Calculated properties

## (100) surface of TiN, bare before 8.4 N per nm² were replaced by O, recoil ejection of TiO from the surface, outward-normal kick to the whole TiO group incl. shared ligands, 2 Ti-N, 2 Ti-O and 4 O-Ti bonds to the surface, Ti 0.36 Å below the highest atom, 0.71 nm² cell, 0 K, one trajectory, 10.32 eV recoil
r2SCAN molecular dynamics results
displacement of the most displaced slab atom as the departing TiO clears the surface: 0.25 Å

## silicon-rich amorphous SiN:H network in which H makes up 13% of the atoms (Si52N56H16 cell), reaction Si-Si + NH3 → Si-NH2 + H-Si of one molecule with one Si-Si bond, minimum from a search over such bonds
r2SCAN on r2SCAN+rVV10 geometries results
remark: the same calculation in r2SCAN+rVV10 missed its lab check on reaction energies; the glass is a bond-switching model
energy change on reaction, starting from the free gas and the gas-free glass (negative when favoured): -2.20 eV

## C on Si's site near the interface of SiO2 on the polar faces of 4H-SiC (model 3), 5.1 Å into the amorphous SiO2 from interface 1, the Si face, (0001), of 4H-SiC against SiO2, at a site bonded to 4 O
HSE06 results
remark: one site in one model; one charge is only metastable; this method missed its lab check; includes rebonding
vertical charge transition level (charge -1 to 0) above the valence-band maximum of 4H-SiC: 0.45 eV
relaxation energy after the vertical transition from charge -1 to 0: 2.99 eV
1D configuration coordinate offset ΔQ, charge states 0/-1: 12.4 amu^½ Å

## 4H-SiC, point defect B_C, at a cubic (k) C lattice site, total spin moment 1 μB in the 0 charge state and 0 μB in the -1 charge state
r2SCAN results
remark: the carrier changes its orbital on the way; from an extrapolated curve; such barriers missed their lab check, and real ones can be far lower
classical thermal barrier for hole capture from the 1D configuration-coordinate model, starting charge state -1: 0.01 eV
Marcus-theory energy barrier to hole capture, initial charge -1: 0.00 eV

## Ti_Si at the coincidence-site-lattice interface between Si-terminated NiSi2(111) and O-terminated α-quartz SiO2(0001), Γ = 1/0.88 atoms/nm², 7:4 interface supercell, twisted by 19.1°, SiO2 lattice strained 2.4% and 2.4%
r2SCAN results
remark: not checked against measurements; an idealized interface, with no sites tried inside the SiO2; the partner has distorted; the conductor would break within itself first; the bare oxygen-rich face may have a lower form
E_seg^FS, substitutional solute from bulk NiSi2 to the NiSi2 fracture surface (negative = bound): -0.77 eV

## zinc-blende InP (F-43m), Ta on In's site, net spin 0 μB at charge +2 and 1 μB at charge +1
HSE06 results
mass-weighted lattice relaxation ΔQ between the +2 and +1 charge states: 1.51 amu^½ Å
maximum ionic displacement between the +2 and +1 charge states: 0.04 Å

## reaction Ru(CH2CHCHCH2)(PhEt)* → Ru(CH2CHCHCH2)* + PhEt* on Ru(0001) precovered with 3.8 NH per nm², 1.59 nm² cell, PhEt: ethylbenzene
harmonic transition-state theory on r2SCAN+rVV10//rev-vdW-DF2 results
remark: the same calculation in rev-vdW-DF2 missed its lab check on clean surfaces' barriers; a bond is so stretched that an adsorbate may be little more than its pieces; may be too fast, as any rise to the separated fragments isn't counted
log10 k_fwd (s⁻¹) at 200 °C: 9.6
log10 k_fwd (s⁻¹) at 300 °C: 10.1
log10 k_fwd (s⁻¹) at 400 °C: 10.4

## RhAl (Pm-3m), Mo on Rh's site, rich limits set by the pure elements or spontaneous vacancies, ignoring other compounds
PBEsol on r2SCAN geometries results
remark: not checked against measurements
defect formation energy of dissolved Mo, Rh-rich chemical potentials, bulk Mo reference: 2.16 eV
defect formation energy of dissolved Mo, Al-rich chemical potentials, bulk Mo reference: 0.23 eV